We ran r²SCAN+rVV10 on AgAlRb2Sb2 [#72] and found that its electron DOS effective mass is 0.49 m_e, its N_c at room temperature is 8.5e+18 cm^-3, its E_CB2 − E_CB1 is 0.80 eV, its m_h* is 0.48 m_e, its valence-band density-of-states effective mass is 0.86 m_e and its valence band effective density of states N_v at room temperature is 2e+19 cm^-3.
When C16H22N2 [#2] is calculated with r²SCAN+rVV10, the electron DOS effective mass is 4.9 m_e, the N_c at room temperature is 2.8e+20 cm^-3, the E_CB2 − E_CB1 is 0.12 eV, the m_h* is 8.1 m_e, the valence-band density-of-states effective mass is 7.2 m_e and the valence band effective density of states N_v at room temperature is 4.9e+20 cm^-3.